{"compound": "H₃O⁺-assisted hydrolysis of Si(OH)₂F–OSiH₃ (a cluster mimicking SiO₂) at the Si–O bond in water", "system": "1 further explicit water, etchant at 1 mol/L, associative path", "method": "PBE0-D3(BJ)/SMD//B3LYP-D4", "remark": "this method missed its lab check; a structure keeps a stray imaginary mode; with so few waters the separated reactants lie too high, so the etchant seems too reactive", "largest free energy barrier at 25 °C measured from the reactants or any preceding minimum [kJ mol⁻¹]": 84.8, "log10 of the pseudo-first-order Eyring rate constant per bond in s⁻¹ at 25 °C and 1 mol/L etchant": -2.1}
{"compound": "CH₂=NH(g) dissociating to H₂CN(g) and H(g)", "system": "parent molecule: methanimine", "method": "r2SCAN-D4//ωB97X-D3(BJ)", "remark": "not checked against measurements", "bond cleavage energy at 0 K [eV]": 3.50}
{"compound": "RuAl", "space_group": "Pm-3m", "system": "B trapped at a vacancy of Al, B next to 8 Ru and 6 Al, including the vacancy's formation, B taken from B2H6 with release of H2, removed Al referred to the pure element", "method": "PBEsol on rescaled r2SCAN geometries", "remark": "not checked against measurements", "E_sol (no ZPE) [eV]": 2.02, "impurity solution energy after r2SCAN zero-point correction [eV]": 1.63}
{"compound": "clean W(110)", "system": "reaction HfCp2Cl2 → C10H9Cl2Hf* + H* (by C-H scission; HfCp2Cl2 = dichlorobis(cyclopentadienyl)hafnium) at a full inhibitor layer of butanethiol (bound by BuSH → C4H9* + S* + ½ H2; 2.7 per nm²), surface cell area 1.48 nm², p = 10 Pa", "method": "transition-state theory on r2SCAN+rVV10", "remark": "not checked against measurements; the inhibitors move aside, over an unknown barrier; with estimated vibrations", "Arrhenius activation energy of the surface reaction starting from the adsorbed state at 250 °C [eV]": 1.70, "log10 of the frequency factor for reaction of the adsorbed molecule in s⁻¹ at 250 °C": 12.0, "log10 of the first-order rate constant for reaction of the adsorbed species, in s⁻¹, at 250 °C": -4.4, "log10 of the rate constant of the reverse reaction in s⁻¹ at 250 °C": 5.2, "lg of the reactive collision probability at the surface at 250 °C": -14.4}
{"compound": "otherwise clean Si(001)-(2×1) with a Ge top layer", "system": "reaction SiHCl* → SiCl* + H* (decomposition of an adsorbed fragment; the group's H moves to a surface Ge atom that is bonded to its site) bridging neighbouring atoms of two dimers in one row (Ge and Ge), periodic surface cell, 2.36 nm²", "method": "HSE06-D3(BJ)//r2SCAN+rVV10", "remark": "not checked against measurements; the initial surface has a lower form", "ΔEr to the product at the lowest-energy site found [eV]": -0.35}
{"compound": "the reaction AlClF* → AlF* + Cl* on Al-terminated γ-TiAl(110)", "method": "RPBE//rev-vdW-DF2", "Ea from the adsorbed reactant [eV]": 0.46}
{"compound": "H-covered Cu(110) at a coverage of 8.4 H atoms/nm², starting from the clean surface", "system": "0.72 nm^2 surface supercell", "method": "r2SCAN+rVV10", "remark": "from a provisional projection", "mean H-Cu ICOHP for added H bonded to 3 Cu [eV]": -1.32, "average H–Cu ICOBI of added H atoms coordinated to 3 Cu": 0.17}
{"compound": "gaseous RuOF2⁺", "system": "quartet, cation of: difluorooxoruthenium", "method": "PBE0-D3(BJ)//ωB97X-D3(BJ)", "remark": "a ground state's spin is unsure", "electronic energy difference E(doublet) − E(quartet) [eV]": 0.15}
{"compound": "a-Al₂O₃/a-In₃GaZn₂O₈ interface with a nearby oxygen vacancy", "system": "0.6 Å into the amorphous In3GaZn2O8 from interface 2, total charge +1, reaction: H in the O vacancy → the vacancy + H on a nearby anion", "method": "r2SCAN + transition-state theory with a kT/h prefactor", "remark": "one path at one site in one model; not checked against measurements", "log10(kf/s⁻¹) with zero-point energy correction at 125 °C": -5.3, "log10(kf/s⁻¹) with zero-point energy correction at 400 °C": 2.4}
{"compound": "α-cristobalite SiO₂(101) with 4.9 single Si-OH groups per nm²", "system": "reaction O-BCl2* + H2O + H2O → O-BCl(OH)* + HCl + H2O (co-reactant's ligand exchange; following O-H* + BCl3 → O-BCl2* + HCl; the grafted B is bonded to one O of the surface), periodic surface cell, 1.63 nm²", "method": "ωB97M-V//r2SCAN+rVV10 with a CCSD(T) cluster correction", "remark": "not checked against measurements", "co-adsorption energy of the two molecules in the initial state, with negative values meaning binding [eV]": -1.52, "energy of the separated products relative to the separated reactants [eV]": -0.52, "reaction energy from separated reactants to adsorbed products, before desorption [eV]": -1.31, "total desorption energy of the two gaseous products [eV]": 0.79}
{"compound": "amorphous In-Ga-Zn-O (In:Ga:Zn = 2:1:2)", "system": "Ga atom (bonded to 5 O at 1.84 to 2.28 Å), non-defective cell, melt-quench realization 4", "method": "HSE06 on r2SCAN geometries", "remark": "such values missed their lab check; a learned potential made the glass", "⁷¹Ga quadrupole coupling C_Q (eQV_zz/h) [MHz]": -23.0}
{"compound": "clean (001) face of TiSi₂ in the C54 structure", "system": "surface Ti atom (bonded to 8 Si, and to Xe of the adsorbate; 0.1 Å below the adsorbate-free surface's top heavy atom) beside reacted XeF2 (split into Xe (on Ti) and 2 × F (on Ti)), adsorption density 0.64 nm⁻²", "method": "RPBE ΔSCF on r2SCAN+rVV10 geometries", "remark": "its lab check passed, but had no case like this; the thin slab distorts; the surface is metastable, as it has a lower form; its calibration, in a metal, may not carry over; other products may be lower", "Ti 2p3/2 core-level binding energy relative to EF (calibrated against one experimental peak) [eV]": 453.71}
{"compound": "non-crystalline SiCN hydrogenated to 39 at.% H (cell formula Si₃₆N₂₂C₂₈H₅₄)", "system": "reaction Si-CH3 + H2 → Si-H + CH4 of one molecule with one Si-CH3 bond, one site picked for a low-lying product, d(Si–C) = 1.85 Å, attacked Si bound to 2 N + 2 C, leaving C to 3 H + 1 Si, ∠Si–C–X = 108°, 110°, 114°", "method": "PBE0-D3(BJ) on r2SCAN+rVV10 geometries", "remark": "the glass is a bond-switching model", "calculated band gap at Γ of the host cell before the molecule is added [eV]": 5.67, "calculated Γ-point electronic gap of the cell in the initial state (molecule in place, not yet reacted) [eV]": 5.67, "calculated E_LUMO − E_HOMO at Γ for the TS cell [eV]": 5.43, "calculated cell bandgap at the Γ point after the reaction [eV]": 5.66}
{"compound": "the sublimation 2 WSF4(s) → W2F8S2(g)", "system": "chain structure, space group Pca21, 8 formula units per primitive cell", "method": "rev-vdW-DF2", "remark": "this method missed its lab check on differences between like compounds; this functional's sublimation energies depend on the pseudopotentials", "sublimation energy excluding zero-point and thermal contributions [kJ mol⁻¹]": 92.2, "ΔH_sub(298 K) [kJ mol⁻¹]": 87.7}
{"compound": "NiAl", "space_group": "Pm3̄m", "system": "random distribution of nickel vacancies, c = 6.1/100 per lattice site, or 12% relative to Ni sites only", "method": "PBEsol", "closest Ni···Ni contact [Å]": 2.72, "smallest separation between any nickel atom and its nearest aluminum neighbour [Å]": 2.40, "closest Al···Al contact [Å]": 2.67}
{"compound": "intermediate of the gas-phase ligand exchange Rh(C2H4)2Cp + Al(CH3)3 → Rh(C2H4)2(CH3) + Al(CH3)2Cp", "system": "singlet state, old and new bonds both present", "method": "PBE0-D3(BJ)//ωB97X-D3(BJ)", "remark": "not checked against measurements", "enthalpy at 298 K with respect to the infinitely separated reactants [kJ mol⁻¹]": 28.6}